Simulation summary

Task: estimate the derived from G₀W₀@HSE06 result for rhombohedral NaN3.
Answer: G₀W₀ quasiparticle gap opening relative to HSE06 2.97 eV

Q: What does derived from G₀W₀@HSE06 give for the potassium thallium bismuth fluoride KTlBiF6 [P31c, No. 159]?
A: The G₀W₀ quasiparticle gap opening relative to HSE06 is 2.00 eV.

Task: estimate the derived from G₀W₀@HSE06 result for the cadmium telluride CdTe2 [Pa-3, No. 205].
Answer: G₀W₀ quasiparticle gap opening relative to HSE06 0.17 eV

Q: What does derived from G₀W₀@HSE06 give for Ga3KTe8Cl12 [R32, No. 155] (start: HSE06)?
A: The G₀W₀ quasiparticle gap opening relative to HSE06 is 0.92 eV.

Task: estimate the derived from G₀W₀@HSE06 result for TeO3 [Fd-3m].
Answer: G₀W₀ quasiparticle gap opening relative to HSE06 1.32 eV

Q: What does derived from G₀W₀@HSE06 give for the potassium lead oxide K4PbO4 [P-1, No. 2] (start: HSE06)?
A: The G₀W₀ quasiparticle gap opening relative to HSE06 is 1.36 eV.

Task: estimate the derived from G₀W₀@HSE06 result for ScCsGeI6 [F-43m, No. 216].
Answer: G₀W₀ quasiparticle gap opening relative to HSE06 0.73 eV

Task: estimate the derived from G₀W₀@HSE06 result for In6As10O23 [Cm, No. 8] (start: HSE06).
Answer: G₀W₀ quasiparticle gap opening relative to HSE06 0.82 eV